{"formula": "(101̄1) Co₃NiGe₆Te₆ surface", "sg": "R3̄", "case": "slab: large", "xc": "BEEF-vdW, on RPBE's structures", "H adsorption energy (BEEF-vdW) [eV]": -0.15}
{"formula": "NaAgBeSiS4", "sg": "Pc", "xc": "DFT-r2SCAN", "formation energy from the elements [eV/atom]": -0.90}
{"formula": "Zr24RuW7N48", "sg": "Cm", "case": "neutral N vacancy", "xc": "DFT-r2SCAN", "total magnetic moment difference (cell with one vacancy minus perfect cell) [μ_B]": -1}
{"formula": "(100) IrSiTe surface", "sg": "P2₁/c", "xc": "DFT-r2SCAN", "surface energy γ [J/m^2]": 0.80}
{"formula": "(110) Ga₂CoZr surface", "sg": "I4mm", "xc": "DFT-r2SCAN", "workfunction [eV]": 4.54}
{"formula": "Zr₂HTe", "sg": "P4/nmm", "xc": "r2SCAN+rVV10", "formation energy from the elements [eV/atom]": -0.74}
{"formula": "ScAuO₂", "sg": "R3̄m", "xc": "derived from a search for surface states (r2SCAN)", "bulk bandgap retention at the surface with a semilocal functional [%]": 100}
{"formula": "K3Sc4Te8", "sg": "C2/m", "case": "(001) surface", "xc": "r2SCAN+rVV10", "surface energy γ [J/m^2]": 0.25}
{"formula": "(211) ZnMo₆P surface", "sg": "Pm3̄", "xc": "DFT-r2SCAN", "workfunction [eV]": 4.17}
{"formula": "Zr₄YO₉", "sg": "P1", "xc": "r2SCAN+rVV10", "shear elastic modulus [GPa]": 81, "Young's modulus [GPa]": 213}
{"formula": "GaNaGe₂Se₆", "sg": "Cc", "xc": "derived from HSE06, and from the study of doping limits (r2SCAN+rVV10, against HSE06's band edges)", "energy difference between the n-type and p-type doping limits [eV]": 0.93}
{"formula": "(010) HfAl₃₉N₄₀ surface", "sg": "Cm", "xc": "DFT-r2SCAN", "surface energy γ [J/m^2]": 2.33}